First-principles data

Cd3Zn5S6Te2 (P3m1); DFT-r2SCAN; elastic Debye temperature: 256.0 K
ordered In0.2Al0.8N (Imm2); PET-OMAD-S (machine-learned potential); elastic Debye temperature: 695.3 K
TaNi2B4 (Immm); DFT-PBEsol; elastic Debye temperature: 630.6 K
Hf2C (P-3m1), on the lattice of Ta2C; DFT-HSE06; elastic Debye temperature: 383.2 K
Bi6Se5 (C2/m); DFT-PBEsol; elastic Debye temperature: 154.4 K
RuBi2 (C2/m); DFT-PBEsol; elastic Debye temperature: 127.0 K
CoPd2 (Immm); DFT-PBEsol; elastic Debye temperature: 386.6 K
NbRuCoGa (F-43m), with the lattice vectors of NbRuCoAl; DFT-r2SCAN; elastic Debye temperature: 395.8 K
NaCuS (Cmcm); MACE-MPA-0 (machine-learned potential); elastic Debye temperature: 284.6 K
Cs2SCl4Br2 (I4/mmm); DFT-r2SCAN; elastic Debye temperature: 149.0 K
Mo3B4 (Immm); DFT-PBEsol; elastic Debye temperature: 757.2 K
RuGe2 (P4/mmm); DFT-r2SCAN; elastic Debye temperature: 393.2 K